Simulation summary

| Crystal | System | Theory | Remark | Result |
|---|---|---|---|---|
| H at an interstitial site in amorphous In-Ga-Zn oxide (In:Ga:Zn = 1:2:1 at. ratio) | simulation cell of 171 atoms, sample ID 8, Fermi level at the conduction band bottom, energies vs. ½H2 | DD-PBE0 | a learned potential made the glass; the activation energy is too high, to judge by measurements | lowest formation energy plus long-range migration barrier (charge +1) 1.08 eV |
| H interstitial defect in a low-density amorphous InGaZnO4 network (5.24 g cm⁻³) | simulation cell of 168 atoms, sample ID 2, Fermi level at the conduction band bottom, energies vs. ½H2 | HSE06 | a learned potential made the glass; the activation energy is too high, to judge by measurements | lowest formation energy plus long-range migration barrier (charge +1) 0.39 eV |
| interstitial H in amorphous In-Ga-Zn oxide (In:Ga:Zn = 2:1:1) | 171-atom sample no. 5, Fermi level at the conduction band minimum, against ½H2 | HISS | a learned potential made the glass; the activation energy is too high, to judge by measurements | lowest formation energy plus long-range migration barrier (charge +1) 0.60 eV |
| H at an interstitial site in amorphous In-Ga oxide (In:Ga = 3:1 at. ratio) | simulation cell of 180 atoms, sample ID 6, Fermi level at the conduction band bottom, energies vs. ½H2 | DD-PBE0 | a learned potential made the glass; the activation energy is too high, to judge by measurements | lowest formation energy plus long-range migration barrier (charge +1) 0.33 eV |
| H at an interstitial site in amorphous In-Ga-Zn oxide (In:Ga:Zn = 1:4:1 at. ratio) | simulation cell of 174 atoms, sample ID 1, Fermi level at the conduction band bottom, energies vs. ½H2 | DD-PBE0 | a learned potential made the glass; the activation energy is too high, to judge by measurements | lowest formation energy plus long-range migration barrier (charge +1) 1.20 eV |
| H at an interstitial site in amorphous In-Zn oxide (In:Zn = 1:1 at. ratio) | simulation cell of 162 atoms, sample ID 5, Fermi level at the conduction band bottom, energies vs. ½H2 | HSE06 (relaxed in HSE06) | a learned potential made the glass; the activation energy is too high, to judge by measurements | lowest formation energy plus long-range migration barrier (charge +1) -0.09 eV |
| V_O in amorphous In-Ga-Zn-O (In:Ga:Zn = 3:1:1 at. ratio) | simulation cell of 168 atoms, sample ID 3, Fermi level at the conduction band bottom, energies vs. ½O2 | HSE06 | a learned potential made the glass; not checked against measurements; the highest saddle's energy is only estimated | lowest formation energy plus long-range migration barrier (charge +2) 3.19 eV |
| interstitial H in amorphous In-Ga oxide (In:Ga = 1:5) | mean over samples, Fermi level at the conduction band minimum, against ½H2 | HSE06 | a learned potential made the glass; the activation energy is too high, to judge by measurements | lowest formation energy plus long-range migration barrier (charge +1) 0.85 eV |
| H at an interstitial site in amorphous In-Zn oxide (In:Zn = 1:3 at. ratio) | simulation cell of 153 atoms, sample ID 3, Fermi level at the conduction band bottom, energies vs. ½H2 | HSE06 (relaxed in HSE06) | a learned potential made the glass; the activation energy is too high, to judge by measurements | lowest formation energy plus long-range migration barrier (charge +1) -0.11 eV |
| H at an interstitial site in amorphous In-Zn oxide (In:Zn = 5:1 at. ratio) | simulation cell of 174 atoms, sample ID 5, Fermi level at the conduction band bottom, energies vs. ½H2 | DD-PBE0 | a learned potential made the glass; the activation energy is too high, to judge by measurements | lowest formation energy plus long-range migration barrier (charge +1) 0.04 eV |
| V_O in amorphous In-Ga-Zn-O (In:Ga:Zn = 10:1:1 at. ratio) | simulation cell of 177 atoms, sample ID 1, Fermi level at the conduction band bottom, energies vs. ½O2 | HISS | a learned potential made the glass; not checked against measurements | lowest formation energy plus long-range migration barrier (charge +2) 3.98 eV |
| missing oxygen atom in the amorphous Ga2O3 network | simulation cell of 180 atoms, sample ID 4, Fermi level at the conduction band bottom, energies vs. ½O2 | HISS | a learned potential made the glass; not checked against measurements; corrected for the glass's own relaxation; a lower path may be missing | lowest formation energy plus long-range migration barrier (charge +2) 6.20 eV |
| oxygen vacancy in amorphous mixed In–Zn oxide, metal ratio In:Zn = 1:5 | simulation cell of 150 atoms, sample ID 1, Fermi level at the conduction band bottom, energies vs. ½O2 | DD-PBE0 | a learned potential made the glass; not checked against measurements; corrected for the glass's own relaxation | lowest formation energy plus long-range migration barrier (charge +2) 3.62 eV |
| H at an interstitial site in amorphous Ga-Zn oxide (Ga:Zn = 1:1 at. ratio) | simulation cell of 162 atoms, sample ID 8, Fermi level at the conduction band bottom, energies vs. ½H2 | HSE06 (relaxed in HSE06) | a learned potential made the glass; the activation energy is too high, to judge by measurements | lowest formation energy plus long-range migration barrier (charge +1) 0.72 eV |
| H at an interstitial site in amorphous In-Ga oxide (In:Ga = 1:2 at. ratio) | simulation cell of 180 atoms, sample ID 6, Fermi level at the conduction band bottom, energies vs. ½H2 | HISS | a learned potential made the glass; the activation energy is too high, to judge by measurements | lowest formation energy plus long-range migration barrier (charge +1) 0.83 eV |
| interstitial H in amorphous In-Ga-Zn oxide (In:Ga:Zn = 3:2:1) | 174-atom sample no. 3, Fermi level at the conduction band minimum, against ½H2 | HISS | a learned potential made the glass; the activation energy is too high, to judge by measurements | lowest formation energy plus long-range migration barrier (charge +1) 0.63 eV |
| oxygen vacancy in amorphous mixed In–Zn oxide, metal ratio In:Zn = 2:1 | simulation cell of 168 atoms, sample ID 4, Fermi level at the conduction band bottom, energies vs. ½O2 | DD-PBE0 | a learned potential made the glass; not checked against measurements | lowest formation energy plus long-range migration barrier (charge +2) 2.96 eV |
| an O vacancy in amorphous In-Ga-Zn oxide (In:Ga:Zn = 1:3:2) | 168-atom sample no. 8, Fermi level at the conduction band minimum, against ½O2 | HSE06 | a learned potential made the glass; not checked against measurements | lowest formation energy plus long-range migration barrier (charge +2) 4.37 eV |
| oxygen vacancy in amorphous mixed Ga–Zn oxide, metal ratio Ga:Zn = 5:1 | simulation cell of 174 atoms, sample ID 2, Fermi level at the conduction band bottom, energies vs. ½O2 | HISS | a learned potential made the glass; not checked against measurements | lowest formation energy plus long-range migration barrier (charge +2) 6.24 eV |
| missing oxygen atom in the amorphous In2O3 network | simulation cell of 180 atoms, sample ID 7, Fermi level at the conduction band bottom, energies vs. ½O2 | HSE06 (relaxed in HSE06) | a learned potential made the glass; not checked against measurements; corrected for the glass's own relaxation | lowest formation energy plus long-range migration barrier (charge +2) 2.69 eV |
| H at an interstitial site in amorphous In-Ga-Zn oxide (In:Ga:Zn = 2:1:3 at. ratio) | averaged across samples, E_F at the CBM, relative to half the H2 energy | HISS | a learned potential made the glass; the activation energy is too high, to judge by measurements | lowest formation energy plus long-range migration barrier (charge +1) 0.46 eV |
| V_O in amorphous In-Ga-Zn-O (In:Ga:Zn = 5:1:3 at. ratio) | simulation cell of 168 atoms, sample ID 3, Fermi level at the conduction band bottom, energies vs. ½O2 | HSE06 | a learned potential made the glass; not checked against measurements | lowest formation energy plus long-range migration barrier (charge +2) 3.00 eV |
| V_O in amorphous In-Ga-Zn-O (In:Ga:Zn = 2:3:1 at. ratio) | simulation cell of 174 atoms, sample ID 3, Fermi level at the conduction band bottom, energies vs. ½O2 | HISS | a learned potential made the glass; not checked against measurements | lowest formation energy plus long-range migration barrier (charge +2) 4.78 eV |
| interstitial H in amorphous In-Ga-Zn oxide (In:Ga:Zn = 1:3:6) | 154-atom sample no. 8, Fermi level at the conduction band minimum, against ½H2 | HSE06 | a learned potential made the glass; the activation energy is too high, to judge by measurements | lowest formation energy plus long-range migration barrier (charge +1) 0.42 eV |
| an O vacancy in amorphous In-Ga oxide (In:Ga = 1:1) | 180-atom sample no. 5, Fermi level at the conduction band minimum, against ½O2 | HISS | a learned potential made the glass; not checked against measurements | lowest formation energy plus long-range migration barrier (charge +2) 4.32 eV |
| interstitial H in amorphous In-Ga-Zn oxide (In:Ga:Zn = 3:1:2) | 168-atom sample no. 6, Fermi level at the conduction band minimum, against ½H2 | DD-PBE0 | a learned potential made the glass; the activation energy is too high, to judge by measurements; the highest saddle's energy is only estimated; corrected for the glass's own relaxation | lowest formation energy plus long-range migration barrier (charge +1) 0.32 eV |